Calculated properties

Q: What does r²SCAN give for a Ga atom (with a share of the trapped electrons; neighbours O at 1.87, 1.90 and 1.94 Å; nearest metal Ga at 2.51 Å; 1.76 Å from the defect) at an O vacancy (charge 0; the missing O was bonded to 2 Ga and 1 Zn; nearest metals Ga at 1.6 Å, Ga at 1.8 Å, Zn at 2.5 Å, Zn at 3.0 Å and Zn at 3.4 Å) in amorphous gallium zinc oxide with an atomic Ga:Zn ratio of 1:5 (remark: not checked against measurements; a learned potential made the glass; with the core hole its sign may differ)?
A: The initial-state Ga 1s binding-energy shift (relative to its element's mean in the defect-free film) is 0.26 eV and the initial-state Ga 1s binding-energy shift (relative to the same atom without the defect) is 0.07 eV.

Q: What does r²SCAN give for a Ga atom (bonded to 4 O; to 5 O without the defect; 2.36 Å from the defect) at an O vacancy (charge +2; the missing O was bonded to 3 Ga and 1 Zn; nearest metals Ga at 2.4 Å, Ga at 2.4 Å, Ga at 2.5 Å, Zn at 2.7 Å and Zn at 3.0 Å) in amorphous gallium zinc oxide with an atomic Ga:Zn ratio of 2:1 (remark: not checked against measurements; a learned potential made the glass; includes a lasting rearrangement of the glass; without the cell's charged background, about 0.2 eV higher per unit of positive charge; with the core hole its sign may differ)?
A: The initial-state Ga 1s binding-energy shift (relative to its element's mean in the defect-free film) is 0.39 eV and the initial-state Ga 1s binding-energy shift (relative to the same atom without the defect) is 0.22 eV.

Q: What does r²SCAN give for a Ga atom (with a share of the trapped electrons; neighbours O at 1.87 and 1.92 Å; H at 1.69 Å; nearest metal Ga at 2.47 Å; 1.69 Å from the defect) at an O vacancy with one H 2.8 Å away (charge -1; as H on metal; the missing O was bonded to 3 Ga; the metals nearest to the vacant site are Ga at 1.5 Å, Ga at 1.7 Å, Ga at 2.2 Å, Ga at 3.2 Å and Ga at 3.3 Å) in amorphous indium gallium oxide with an atomic In:Ga ratio of 1:5 (remark: not checked against measurements; a learned potential made the glass; metals trap two of the electrons, and in HSE06 such forms are almost never as stable as charge +1; without the cell's charged background, about 0.2 eV higher per unit of positive charge; with the core hole its sign may differ)?
A: The initial-state Ga 1s binding-energy shift (relative to its element's mean in the defect-free film) is 0.13 eV and the initial-state Ga 1s binding-energy shift (relative to the same atom without the defect) is 0.05 eV.

Task: estimate the r²SCAN result for a Ga atom (bonded to 5 O; 3.78 Å from the defect) at an O vacancy with one H 2.2 Å away (charge -1; as H on metal; the missing O was bonded to 1 Ga and 3 Zn; the metals nearest to the vacant site are Zn at 1.5 Å, Zn at 1.9 Å, Zn at 2.1 Å, Ga at 2.3 Å and Ga at 3.4 Å) in amorphous gallium zinc oxide with an atomic Ga:Zn ratio of 1:1 (remark: not checked against measurements; a learned potential made the glass; the structure isn't a minimum in HSE06; metals trap two of the electrons; without the cell's charged background, about 0.2 eV higher per unit of positive charge; with the core hole its sign may differ).
Answer: initial-state Ga 1s binding-energy shift (relative to its element's mean in the defect-free film) 0.26 eV and initial-state Ga 1s binding-energy shift (relative to the same atom without the defect) 0.17 eV

Task: estimate the r²SCAN result for a Ga atom (neighbours O at 1.81, 1.85 and 1.95 Å; H at 1.55 Å; nearest metal Ga at 2.73 Å; 1.55 Å from the defect) at an O vacancy holding one H (charge +1; as H on metal; the missing O was bonded to 3 Ga; nearest metals Ga at 1.6 Å, Ga at 2.0 Å, Ga at 3.0 Å, Ga at 3.1 Å and Zn at 3.3 Å) in amorphous gallium zinc oxide with an atomic Ga:Zn ratio of 5:1 (remark: not checked against measurements; a learned potential made the glass; includes a lasting rearrangement of the glass; without the cell's charged background, about 0.2 eV higher per unit of positive charge; with the core hole its sign may differ).
Answer: initial-state Ga 1s binding-energy shift (relative to its element's mean in the defect-free film) 0.03 eV and initial-state Ga 1s binding-energy shift (relative to the same atom without the defect) -0.20 eV

Task: estimate the r²SCAN result for a Ga atom (bonded to 4 O; 2.67 Å from the defect) at an O vacancy (charge +2; the missing O was bonded to 1 In and 2 Ga; nearest metals In at 1.9 Å, Ga at 2.2 Å, Ga at 2.7 Å, Ga at 3.4 Å and Ga at 3.5 Å) in amorphous In-Ga-Zn oxide (In:Ga:Zn = 3:2:1) (remark: not checked against measurements; a learned potential made the glass; includes a lasting rearrangement of the glass; without the cell's charged background, about 0.2 eV higher per unit of positive charge; with the core hole its sign may differ).
Answer: initial-state Ga 1s binding-energy shift (relative to its element's mean in the defect-free film) -0.40 eV and initial-state Ga 1s binding-energy shift (relative to the same atom without the defect) -0.27 eV

Q: What does r²SCAN give for a Ga atom (bonded to 5 O; 3.09 Å from the defect) at interstitial H (charge -1; as a hydroxyl; nearest metals Ga at 2.5 Å, Ga at 2.5 Å, Ga at 2.8 Å, Ga at 2.9 Å and Ga at 3.1 Å) in amorphous Ga₂O₃ (a-Ga₂O₃) (remark: not checked against measurements; a learned potential made the glass; metals trap two of the electrons; without the cell's charged background, about 0.2 eV higher per unit of positive charge; with the core hole its sign may differ)?
A: The initial-state Ga 1s binding-energy shift (relative to its element's mean in the defect-free film) is -0.28 eV and the initial-state Ga 1s binding-energy shift (relative to the same atom without the defect) is -0.40 eV.

Task: estimate the r²SCAN result for a Ga atom (neighbours O at 1.80, 1.81, 1.83 and 1.93 Å; nearest metal Ga at 2.82 Å; 2.68 Å from the defect) at an O vacancy (charge +2; the missing O was bonded to 2 Ga; nearest metals Ga at 1.9 Å, Ga at 2.7 Å, Ga at 2.8 Å, In at 2.8 Å and Ga at 3.1 Å) in amorphous In-Ga oxide (In:Ga = 1:2) (remark: not checked against measurements; a learned potential made the glass; without the cell's charged background, about 0.2 eV higher per unit of positive charge; with the core hole its sign may differ).
Answer: initial-state Ga 1s binding-energy shift (relative to its element's mean in the defect-free film) 0.01 eV and initial-state Ga 1s binding-energy shift (relative to the same atom without the defect) 0.30 eV

Task: estimate the r²SCAN result for a Ga atom (bonded to 4 O; 3.29 Å from the defect) at an O vacancy holding one H (charge -1; as H on metal; the missing O was bonded to 3 In and 1 Ga; nearest metals In at 1.9 Å, In at 2.0 Å, Ga at 2.1 Å, In at 2.7 Å and Ga at 3.7 Å) in amorphous indium gallium oxide with an atomic In:Ga ratio of 3:1 (remark: not checked against measurements; a learned potential made the glass; it may ionize in a larger cell; metals trap two of the electrons, and in HSE06 such forms are almost never as stable as charge +1; without the cell's charged background, about 0.2 eV higher per unit of positive charge; with the core hole its sign may differ).
Answer: initial-state Ga 1s binding-energy shift (relative to its element's mean in the defect-free film) 0.32 eV and initial-state Ga 1s binding-energy shift (relative to the same atom without the defect) 0.19 eV

Task: estimate the r²SCAN result for a Ga atom (bonded to 5 O; to 4 O without the defect; 2.50 Å from the defect) at interstitial H (charge -1; as a hydroxyl; nearest metals Ga at 2.5 Å, In at 2.5 Å, In at 2.9 Å, In at 2.9 Å and Ga at 2.9 Å) in amorphous In-Ga oxide (In:Ga = 2:1) (remark: not checked against measurements; a learned potential made the glass; metals trap two of the electrons, and in HSE06 such forms are almost never as stable as charge +1; includes a lasting rearrangement of the glass; without the cell's charged background, about 0.2 eV higher per unit of positive charge; with the core hole its sign may differ).
Answer: initial-state Ga 1s binding-energy shift (relative to its element's mean in the defect-free film) 0.15 eV and initial-state Ga 1s binding-energy shift (relative to the same atom without the defect) -0.14 eV

Task: estimate the r²SCAN result for a Ga atom (bonded to 4 O; 3.37 Å from the defect) at interstitial H (charge -1; as a hydroxyl; nearest metals Zn at 2.4 Å, Zn at 2.5 Å, In at 2.6 Å, Ga at 2.9 Å and Ga at 3.3 Å) in a-In–Ga–Zn–O with cation ratio In:Ga:Zn = 2:3:1 (remark: not checked against measurements; a learned potential made the glass; metals trap two of the electrons, and in HSE06 such forms are almost never as stable as charge +1; includes a lasting rearrangement of the glass; without the cell's charged background, about 0.2 eV higher per unit of positive charge; with the core hole its sign may differ).
Answer: initial-state Ga 1s binding-energy shift (relative to its element's mean in the defect-free film) 0.37 eV and initial-state Ga 1s binding-energy shift (relative to the same atom without the defect) -0.04 eV

Q: What does r²SCAN give for a Ga atom (bonded to 4 O; 3.25 Å from the defect) at an O vacancy holding one H (charge -1; as H on metal; the missing O was bonded to 1 In and 2 Ga; nearest metals In at 1.7 Å, Ga at 1.9 Å, Ga at 1.9 Å, Ga at 3.2 Å and Ga at 3.6 Å) in a-In–Ga–Zn–O with cation ratio In:Ga:Zn = 1:4:1 (remark: not checked against measurements; a learned potential made the glass; metals trap two of the electrons, and in HSE06 such forms are almost never as stable as charge +1; without the cell's charged background, about 0.2 eV higher per unit of positive charge; with the core hole its sign may differ)?
A: The initial-state Ga 1s binding-energy shift (relative to its element's mean in the defect-free film) is 0.33 eV and the initial-state Ga 1s binding-energy shift (relative to the same atom without the defect) is 0.17 eV.

Task: estimate the r²SCAN result for a Ga atom (bonded to 4 O; 3.56 Å from the defect) at interstitial H (charge +1; as a hydroxyl; nearest metals Zn at 2.3 Å, In at 2.6 Å, Ga at 2.8 Å, Zn at 2.9 Å and Ga at 2.9 Å) in a-In–Ga–Zn–O with cation ratio In:Ga:Zn = 1:3:2 (remark: not checked against measurements; a learned potential made the glass; includes a lasting rearrangement of the glass; without the cell's charged background, about 0.2 eV higher per unit of positive charge; with the core hole its sign may differ).
Answer: initial-state Ga 1s binding-energy shift (relative to its element's mean in the defect-free film) -0.23 eV and initial-state Ga 1s binding-energy shift (relative to the same atom without the defect) -0.14 eV

Q: What does r²SCAN give for a Ga atom (bonded to 4 O; 2.99 Å from the defect) at an O vacancy holding one H (charge +1; as H on metal; the missing O was bonded to 1 Ga and 2 Zn; nearest metals Ga at 1.7 Å, Zn at 2.0 Å, Zn at 2.1 Å, Ga at 3.0 Å and Zn at 3.4 Å) in amorphous Ga-Zn oxide (Ga:Zn = 1:2) (remark: not checked against measurements; a learned potential made the glass; without the cell's charged background, about 0.2 eV higher per unit of positive charge; with the core hole its sign may differ)?
A: The initial-state Ga 1s binding-energy shift (relative to its element's mean in the defect-free film) is 0.09 eV and the initial-state Ga 1s binding-energy shift (relative to the same atom without the defect) is 0.28 eV.